Calculated properties

Compound & Symmetry & System & Method & Remark & Defect contribution to the thermal resistivity at room temperature [m K/kW] \\
\hline
ZnInGaO4 (IGZO) & R3m, rhombohedral & P at the In position, ordered structure, charge state +2, phonon-carrier scattering neglected, defect concentration 1×10²⁰ cm⁻³, directionally averaged & r²SCAN + T-matrix and Boltzmann transport & this method missed its lab check on dopants that give free carriers; the defect's scattering is probably a little low; the real, disordered material conducts heat much less well; probably a little high, from the phonon mesh & 11 \\